DFT results

Compound & Space group & Case & observed & Functional & Remark & Calculated band gap [eV] \\
\hline
monoclinic Zn$_{3}$AsCl$_{2}$I & Pm & in the Zn$_{3}$PCl$_{2}$I lattice & - & DD-RSH-CAM & - & 2.94 \\
TlCuS & P4/nmm & - & - & rVV10 & doubtful: the gap is so narrow that the bands may be crossed or inverted & 0.14 \\
monoclinic Sn$_{4}$SiGe$_{3}$ & Cm & - & - & HISS & - & 0.32 \\
tetragonal Ba$_{4}$PbO$_{5}$ & I4 & under biaxial strain of +3% in the (001) plane, other dimensions fixed & - & LDA & - & 2.43 \\
monoclinic CsInSe$_{2}$ & C2/c & - & CsInSe2 (phase not stated): band gap = 2.81 eV & HSE & - & 2.96 \\
awaruite (Ni$_{3}$Fe) & - & -3% [110] uniaxial strain & - & GGA-PBEsol & - & 0.00 \\
YScF6 & Fm-3m & on the lattice of YGaF6 & - & RS-DDH & - & 12.59 \\
hexagonal In$_{3}$AlO$_{6}$ & P$\bar{6}$m2 & -0.8% [11$\bar{2}$0] uniaxial strain & - & HSE & - & 2.79 \\
tetragonal NbNiCu & I4mm & - & - & HSE & - & 0.00 \\
rhombohedral Mg$_{2}$Zn$_{3}$Se$_{4}$Te & R3m & - & - & TASK & - & 2.08 \\
orthorhombic Sn$_{7}$C & Pmm2 & +1.5% [001] uniaxial strain & - & MVS & - & 0.00 \\
orthorhombic NbCo$_{2}$B$_{4}$ & Immm & - & - & optB88-vdW & - & 0.00 \\
monoclinic V$_{3}$Zn$_{6}$Al$_{2}$Ga & C2/m & at a pressure of 8 GPa & - & HSE & - & 0.00 \\
orthorhombic Li$_{3}$ClI$_{2}$ & Imm2 & (001) plane strained biaxially by +0.75% & - & HSE12s & - & 5.22 \\
Au2Cu2SnSb & I4mm & +2% biaxial strain in the (001) plane, other dimensions held & - & HSE & - & 0.00 \\
tetragonal Ga$_{4}$AsPSb$_{2}$ & I$\bar{4}$ & - & - & HSE & - & 1.24 \\
tetragonal CuCd$_{2}$GaO$_{4}$ & I$\bar{4}$2m & - & - & r²SCAN & - & 0.00 \\
trigonal CrGa$_{2}$Se$_{4}$ & P$\bar{3}$m1 & in the CrGa$_{2}$S$_{4}$ lattice & - & HSE & - & 0.00 \\
iridium & - & - & band gap = 0 eV (fcc, a metal, no gap) & HISS & - & 0.00 \\
rhombohedral MgTl$_{2}$S$_{4}$ & R$\bar{3}$m & in the MgTl$_{2}$Se$_{4}$ lattice & - & HSE06+D3(BJ) & - & 1.17 \\
trigonal NiNbTe & P3m1 & in the NiSbTe lattice & - & r²SCAN+SOC & - & 0.00 \\
cubic cesium selenide & Fm$\bar{3}$m & - & - & GGA-PBEsol & - & 1.86 \\
cubic barium zinc tungstate & Fm$\bar{3}$m & - & - & HSE06@PBE & - & 4.87 \\
chalcopyrite AgGaSe2 & I-42d & at 3 GPa & AgGaSe2 (I-42d) at ambient pressure: band gap = 1.83 eV (direct) & HSE & - & 1.52 \\
orthorhombic zinc tantalate & Imm2 & - & ZnTa2O6 (Pbcn): band gap = 4.36 eV & LDA & - & 2.94 \\
rhombohedral Be$_{2}$Zn$_{3}$Se$_{5}$ & R3m & - & - & SCAN & - & 2.42 \\
rhombohedral Sn$_{3}$TeSe$_{5}$ & R3 & - & - & rev-vdW-DF2 & - & 0.28 \\
SnPt2S2Te2Se2 & Cm & - & - & HISS+SOC & - & 0.49 \\
Zn3PI3 & Pm & -2.4% uniaxial strain along [100] & - & HSE03 & - & 2.84 \\
tetragonal Nb$_{3}$W$_{5}$ & P4/mmm & - & - & HSE & - & 0.00 \\
tetragonal Ba$_{3}$PtO$_{4}$ & I4/mmm & - & - & WC & - & 1.65 \\
rhombohedral IGZO & R3m & (10$\bar{1}$0) plane strained biaxially by +1% & unstrained InGaZnO4 (R-3m): band gap = 3.5 eV (single crystal) & HSE & - & 2.86 \\